| Formula | Space group | Case | Method | Electron affinity [eV] |
|---|---|---|---|---|
| scheelite-type LuVO4(101) | I41/a, no. 88 | d_slab = 4.5 Å | HISS | 2.8 |